First-principles data

[DFT-PBEsol] Rb2MgI2Cl2 in I4/mmm, no. 139: average electron effective mass = 0.36 m_0
[DFT-r2SCAN] K2AgLiTeSe in I2_12_12_1, no. 24: formation energy = -1.05 eV/atom
[WC] CsBeAs in P4/nmm: directional harmonic mean hole mass ⟨1/mh*⟩⁻¹ = 0.209 m_0, Voigt–Reuss–Hill shear modulus = 11.03 GPa, VRH Young's modulus = 24.22 GPa, E − E(C2/m) = 95.52 meV atom⁻¹, Poisson's ratio (Voigt–Reuss–Hill average) = 0.098
[DFT-r2SCAN] InNbO4 in P2/c, +4.5% shear strain between [100] and [010]: strain energy per atom = 4.608 meV atom⁻¹, stress in shear = 2.733 GPa